| Crystal | Case | Method | Remark | Result |
|---|---|---|---|---|
| clean amorphous Al₂O₃ surface | one impact of a neutral 50 eV Ar atom, at normal incidence, lateral offsets 0.79 Å from O (0.6 Å down from the top) and 0.88 Å from Al (1.2 Å down from the top), surface at 0 K, at F_max on the projectile | PBEsol on r2SCAN geometries | not checked against measurements; one trajectory, not a mean; a learned potential made the glass | E_pot relative to the resting slab plus the isolated projectile 20.77 eV |
| Si(100)-2×1 surface saturated with H–Si–Si–OH dimers, all oriented the same way within a row | Si atom (bonded to 2 F, and to O of the surface) of intact adsorbed SiF2, surface concentration Γ = 0.85 nm⁻² | PBEsol ΔSCF on r2SCAN+rVV10 geometries | its lab check passed, but had no case like this; the surface is metastable, as it has a lower form; at best metastable, as a reacted form is lower | Si 2p3/2 core ionization energy (relative to the vacuum level of the surface with no adsorbate, calibrated using one experimental peak) 106.51 eV; Si 2p3/2 binding energy shift relative to the substrate peak 2.80 eV |